USbAsO6 in Cm, 1 + 1 superlattice | r2SCAN+D3(BJ) | hole mass (harmonic mean over directions) 1.104 m_e